Calculated properties

When the aqueous cleavage of the Si-O bond of Si(NH2)3-OSiH3 (a cluster model of silicon oxynitride) by OH⁻ with N(CH3)4⁺ (3 further explicit waters, etchant at 1 mol/L, its parts already together, associative path) is calculated with LC-ωPBE-D3(BJ)/SMD//B3LYP-D4 (remark: this method missed its lab check), the G(reactant complex) − G(separated reactants) at 25 °C is 19.0 kJ mol⁻¹, the activation free energy ΔG‡ from the isolated reactants to TS1 at 25 °C (H transfer with formation of the Si-O bond) is 59.7 kJ mol⁻¹, the ΔG of the adduct intermediate with respect to the separate reactants at 25 °C is 23.4 kJ mol⁻¹, the ΔG‡(TS2) with respect to the separated reactants for Si–O bond scission at 25 °C is 44.8 kJ mol⁻¹ and the G_rel of the product complex (25 °C, reference: infinitely separated reactants) is -8.1 kJ mol⁻¹.

When the aqueous cleavage of the Ta-O bond of TaO(OH)2-OTaO(OH)2 (a cluster model of Ta2O5) by H3PO4 (no further explicit waters, etchant at 1 mol/L, a path on which the metal first binds the new group) is calculated with r²SCAN-D4/SMD//B3LYP-D4 (remark: this method missed its lab check; includes the metal's uptake of water; the metal may hold too few waters; forms with a further bridge, which can be much lower, were left out), the G(reactant complex) − G(separated reactants) at 25 °C is -23.4 kJ mol⁻¹, the ΔG of TS1 for Ta-O bond formation at 25 °C with respect to the separate reactants is -19.3 kJ mol⁻¹, the Gibbs free energy of the first intermediate (bond intact, new non-water ligand on the metal) relative to the separated reactants at 25 °C is -60.2 kJ mol⁻¹, the Gibbs free energy change ΔG on going from the separated reactants to the second TS (Ta–O bond formation) at 25 °C is -46.8 kJ mol⁻¹, the ΔG of the second intermediate vs. separated reactants (bond intact, new ligand other than H2O on the metal, 25 °C) is -82.0 kJ mol⁻¹ and the Gibbs free energy of TS3 (Ta-O bond cleavage) relative to the separated reactants at 25 °C is -20.5 kJ mol⁻¹.

When the aqueous cleavage of the Ge-Si bond of Ge(SiH3)(OH)2-SiH3 (a cluster model of SiGe) by water (6 further explicit waters, in pure water, direct path with no adduct) is calculated with ωB97M-V/SMD//B3LYP-D4 (remark: this method missed its lab check), the G(reactant complex) − G(separated reactants) at 25 °C is 12.3 kJ mol⁻¹, the G(TS1) − G(separated reactants) at 25 °C (forming Ge–O and breaking Ge–Si with H transfer) is 151.5 kJ mol⁻¹, the ΔG(separated reactants → intermediate) at 25 °C, with the bond cleaved and a new substituent on the central atom is 143.2 kJ mol⁻¹ and the G_rel of the product complex (25 °C, reference: infinitely separated reactants) is -14.4 kJ mol⁻¹.

When the breaking of the Ga-As bond in a cluster model of GaAs, Ga(OH)2(H2O)-AsH2, on reaction with HCl in the aqueous phase (route starting with metal binding of the new group, in 1 M pre-associated etchant with 3 extra explicit solvent waters) is calculated with LC-ωPBE-D3(BJ)/SMD//B3LYP-D4 (remark: this method missed its lab check; includes the metal's uptake of water; the metal may hold too few waters), the G(reactant complex) − G(separated reactants) at 25 °C is -24.6 kJ mol⁻¹, the ΔG of TS1 for Ga-Cl bond formation at 25 °C with respect to the separate reactants is -6.0 kJ mol⁻¹, the Gibbs free energy of the first intermediate (bond intact, new non-water ligand on the metal) relative to the separated reactants at 25 °C is -55.8 kJ mol⁻¹, the Gibbs free energy of the second transition state (H transfer) relative to the separated reactants at 25 °C is 12.2 kJ mol⁻¹, the ΔG of the second intermediate vs. separated reactants (bond intact, new ligand other than H2O on the metal, 25 °C) is -25.0 kJ mol⁻¹ and the G_rel of the product complex (25 °C, reference: infinitely separated reactants) is -42.5 kJ mol⁻¹.

We ran LC-ωPBE-D3(BJ)/SMD//B3LYP-D4 on HO2⁻ oxidation of the Si-Si bond in SiF3-Si(SiH3)(GeH3)2, a cluster model of SiGe, in water (3 additional explicit water molecules, 1 M etchant, stepwise oxidation) (remark: this method missed its lab check) and found that its G(reactant complex) − G(separated reactants) at 25 °C is 20.6 kJ mol⁻¹, its ΔG of the adduct intermediate with respect to the separate reactants at 25 °C is -52.1 kJ mol⁻¹, its ΔG(TS2) vs. separated reactants (Si–O formation, Si–Si and O–O scission, H transfer, 25 °C) is 6.4 kJ mol⁻¹ and its G_rel of the product complex (25 °C, reference: infinitely separated reactants) is -566.6 kJ mol⁻¹.

When the aqueous cleavage of the Ti-O bond of Ti(OH)3-OTi(OH)3 (a cluster model of TiO2) by HF (1 further explicit water, etchant at 1 mol/L, a path on which the metal first binds the new group) is calculated with LC-ωPBE-D3(BJ)/SMD//B3LYP-D4 (remark: this method missed its lab check; includes the metal's uptake of water; the metal may hold too few waters; forms with a further bridge, which can be much lower, were left out), the G(reactant complex) − G(separated reactants) at 25 °C is 13.5 kJ mol⁻¹, the ΔG(separated reactants → intermediate) at 25 °C, with the bond still intact and a new ligand other than water on the metal is -28.2 kJ mol⁻¹, the ΔG‡(TS2) with respect to the separated reactants for Ti–O bond scission at 25 °C is 20.8 kJ mol⁻¹ and the G_rel of the product complex (25 °C, reference: infinitely separated reactants) is 4.5 kJ mol⁻¹.

We ran LC-ωPBE-D3(BJ)/SMD//B3LYP-D4 on aqueous-phase HF attack cleaving the B–O linkage of a B(OH)2-OSi(OH)3 cluster representing borosilicate glass (A-type (associative) path, +1 explicit H2O, 1 M etchant) (remark: this method missed its lab check) and found that its G(reactant complex) − G(separated reactants) at 25 °C is 19.5 kJ mol⁻¹, its activation free energy ΔG‡ from the isolated reactants to TS1 at 25 °C (H transfer with formation of the B-F bond) is 56.9 kJ mol⁻¹, its free energy of intermediate 1 (adduct) at 25 °C with respect to the separated reactants is 54.9 kJ mol⁻¹, its Gibbs free energy of the second transition state (H transfer) relative to the separated reactants at 25 °C is 69.2 kJ mol⁻¹, its ΔG of the second intermediate vs. separated reactants (adduct, 25 °C) is 17.6 kJ mol⁻¹ and its Gibbs free energy of TS3 (2 H transfers) relative to the separated reactants at 25 °C is 52.7 kJ mol⁻¹.

When the aqueous cleavage of the Si-H bond of Si(CH3)3-H (a cluster model of hydrogen-rich SiC or SiCO) by water (adduct-free direct route in pure H₂O, 3 explicit waters in addition to the reactants) is calculated with PBE0-D3(BJ)/SMD//B3LYP-D4 (remark: this method missed its lab check), the G(reactant complex) − G(separated reactants) at 25 °C is 19.4 kJ mol⁻¹, the Gibbs free energy of the first transition state (Si-O bond formation and Si-H bond cleavage) relative to the separated reactants at 25 °C is 157.1 kJ mol⁻¹, the ΔG(separated reactants → intermediate) at 25 °C, with the bond cleaved and a new substituent on the central atom is 145.6 kJ mol⁻¹, the Gibbs free energy of the second transition state (H transfer) relative to the separated reactants at 25 °C is 160.5 kJ mol⁻¹ and the G_rel of the product complex (25 °C, reference: infinitely separated reactants) is -53.7 kJ mol⁻¹.